Computed values

TiO2-terminated tetragonal SrTiO3(001), initially bare, with 7.4 O per nm² each replaced by 2 Cl, lateral cell area of 1.21 nm² | r2SCAN+rVV10 (remark: a rebuilt layer, which a real surface needn't reach) | initial mean Bader charge of surface Sr later bonded to 2 added Cl: 1.62 e | final-state mean Bader charge of surface strontium bonded to 2 added Cl: 1.61 e | average initial length of the Sr–O back bonds left unbroken by the modification, for surface Sr atoms that bond to 2 added Cl: 2.697 Å | mean d(Sr–O) of intact back bonds, post-modification, surface Sr with 2 added Cl: 2.694 Å